Calculated properties

* Si(100)-(2×1), with one H on each dimer atom, after adsorbing 2.5 HF per nm², removal of one surface atom as SiF2(g), 1.18 nm² cell: RPBE//r²SCAN+rVV10 (remark: not checked against measurements; a rebuilt layer, which a real surface needn't reach; an upper bound) minimum removal energy over the sites sampled, any ligands coming from the surface 1.19 eV
* initially bare Cu(110), after adsorbing 11.2 I per nm², removal of one surface atom as CuI2(g), 0.72 nm² cell: r²SCAN+rVV10 (remark: not checked against measurements; a rebuilt layer, which a real surface needn't reach; an upper bound) minimum removal energy over the sites sampled, any ligands coming from the surface 2.07 eV
* initially bare rutile TiO2(110), after replacing 2.6 O per nm² by 2 F each, removal of one surface atom as TiF4(g), 1.15 nm² cell: RPBE//r²SCAN+rVV10 (remark: not checked against measurements; an upper bound; sensitive to the slab's thickness) minimum removal energy over the sites sampled, any ligands coming from the surface 1.96 eV
* Si0.5Ge0.5(100)-(2×1) with one H per dimer atom, after substituting F for 6.5 H per nm², removal of one surface atom as SiF3(g), 1.23 nm^2 surface supercell: HSE06//r²SCAN+rVV10 (remark: not checked against measurements; a rebuilt layer, which a real surface needn't reach; an upper bound; one random arrangement of the alloy) minimum removal energy over the sites sampled, any ligands coming from the surface 2.62 eV
* initially bare amorphous InGaZnO4, after replacing 1.7 O per nm² by 2 Cl each, removal of one surface atom as ZnCl2(g), 1.16 nm² cell: rev-vdW-DF2//r²SCAN+rVV10 (remark: not checked against measurements; an upper bound; one patch of a glass that a learned potential made) minimum removal energy over the sites sampled, any ligands coming from the surface 2.74 eV
* Al(111) + 14.5 H/nm² (adsorbed on the bare surface), removal of one surface atom as AlH3(g), 0.83 nm^2 surface supercell: RPBE//r²SCAN+rVV10 (remark: not checked against measurements; a rebuilt layer, which a real surface needn't reach; an upper bound) minimum removal energy over the sites sampled, any ligands coming from the surface 0.85 eV
* TiN(111), with a full layer of O in the places of the next N, after adsorbing 6.5 Cl per nm², removal of one surface atom as TiCl4(g), 0.93 nm^2 surface supercell: RPBE//r²SCAN+rVV10 (remark: not checked against measurements; a rebuilt layer, which a real surface needn't reach; an upper bound) minimum removal energy over the sites sampled, any ligands coming from the surface -0.42 eV
* reconstructed fluorinated monoclinic ZrO2(-111) surface bearing F, after adsorption of 1.5 HF/nm², removal of one surface atom as ZrF4(g), 1.33 nm^2 surface supercell: RPBE//r²SCAN+rVV10 (remark: not checked against measurements; an upper bound) minimum removal energy over the sites sampled, any ligands coming from the surface 0.12 eV
* germanium (100) surface, initially bare with p(2×2) buckled dimers, with 12.5 × 10¹⁴ H atoms/cm² adsorbed, removal of one surface atom as GeH2(g), 1.28 nm^2 surface supercell: r²SCAN+rVV10 (remark: not checked against measurements; a rebuilt layer, which a real surface needn't reach; an upper bound) minimum removal energy over the sites sampled, any ligands coming from the surface 2.30 eV
* pristine Ir(100) surface, removal of one surface atom as Ir(g), 1.18 nm^2 surface supercell: RPBE//r²SCAN+rVV10 (remark: not checked against measurements; an upper bound) minimum removal energy over the sites sampled, any ligands coming from the surface 7.08 eV
* Ru(0001) + 11.9 Cl/nm² (adsorbed on the bare surface), removal of one surface atom as RuCl(g), 0.76 nm^2 surface supercell: RPBE//r²SCAN+rVV10 (remark: not checked against measurements; an upper bound) minimum removal energy over the sites sampled, any ligands coming from the surface 5.11 eV
* fluorinated bixbyite In2O3(111), with 3.4 bridging F per nm², after replacing 2.3 O per nm² by 2 F each, removal of one surface atom as InF3(g), 1.78 nm^2 surface supercell: rev-vdW-DF2//r²SCAN+rVV10 (remark: not checked against measurements; a rebuilt layer, which a real surface needn't reach; an upper bound) minimum removal energy over the sites sampled, any ligands coming from the surface 4.85 eV